PBEsol run on Pd-Al compound PdAl3 (Pnma), Ge atom occupying an Al lattice site (Ge_Al) (9-fold site), 1 in 24 finished: density of states within about 0.4 eV of the Fermi level = 0.271 states/eV per atom
r²SCAN+SOC run on Ba-Pd-Au compound BaPd5Au7 (C2), neutral Au vacancy (V_Au) (next to 8 Au, 1 Ba and 5 Pd), 26-atom cell, from the pure elements (remark: doubtful: it includes the strain energy of another functional's geometry) finished: formation energy = 0.82 eV
r²SCAN-L run on L21 AlCu2Sc, neutral Al on the Cu site (Al_Cu), 32-atom cell finished: density of states within about 0.4 eV of the Fermi level = 0.320 states/eV per atom
WC run on ordered In0.8Ga0.2Te0.6Se0.4 (R-3m), (11-20) facet, 6.3 Å film finished: density of states within about 0.2 eV of the Fermi level = 0.264 states/eV per atom